First-principles data

formula & symmetry & method & result & lab value \\
\hline
Rb2B2S3O13 & C2 & r²SCAN & calculated density 2.98 g/cm^3; cohesive energy 4.85 eV per atom & - \\
EuGa2Te4 & I422 & GGA-PBE & calculated density 5.82 g/cm^3; decomposition energy ΔE_d (compound minus competing phases) 15 meV/atom; cohesive energy 3.12 eV per atom; density of states at the Fermi energy 0.33 per eV per atom & - \\
Th2Co15Al2 & R-3m & r²SCAN & calculated density 9.27 g/cm^3; decomposition energy ΔE_d (compound minus competing phases) 35 meV/atom; cohesive energy 4.86 eV per atom; density of states at the Fermi energy 0.64 per eV per atom & - \\
LaBiFeAuO6 & Pc & r2SCAN+U & calculated density 8.43 g/cm^3 & - \\
cubic strontium cobaltite & - & r²SCAN & calculated density 5.92 g/cm^3; decomposition energy ΔE_d (compound minus competing phases) 94 meV/atom; cohesive energy 4.95 eV per atom; density of states at the Fermi energy 0.54 per eV per atom & density = 5.605 g/cm³ (perovskite, from unit-cell volume) \\
Co10Ge3O16 & R-3m & r²SCAN & calculated density 6.03 g/cm^3; decomposition energy ΔE_d (compound minus competing phases) 34 meV/atom; cohesive energy 4.95 eV per atom & - \\
Cs4CdAs2 & R-3m & r²SCAN & calculated density 3.88 g/cm^3; decomposition energy ΔE_d (compound minus competing phases) -81 meV/atom; cohesive energy 1.92 eV per atom & - \\
LuZrCo4B4 & P4/mmm & r²SCAN & calculated density 8.52 g/cm^3; decomposition energy ΔE_d (compound minus competing phases) 22 meV/atom; cohesive energy 5.94 eV per atom; density of states at the Fermi energy 0.46 per eV per atom & - \\
Cu3Mo2Cl9 & Cm & r²SCAN & calculated density 3.65 g/cm^3; cohesive energy 3.36 eV per atom & - \\
Sr4Ni3C18 & P-3m1 & r2SCAN+rVV10 & calculated density 3.94 g/cm^3; decomposition energy ΔE_d (compound minus competing phases) 46 meV/atom; cohesive energy 6.53 eV per atom; density of states at the Fermi energy 0.30 per eV per atom & - \\
Ca2Co3Fe2O10 & C2 & r²SCAN & calculated density 4.60 g/cm^3; decomposition energy ΔE_d (compound minus competing phases) 53 meV/atom; cohesive energy 5.16 eV per atom & - \\
Rh2CoIn & Fm-3m & r²SCAN & calculated density 10.75 g/cm^3; decomposition energy ΔE_d (compound minus competing phases) 98 meV/atom; cohesive energy 4.67 eV per atom & - \\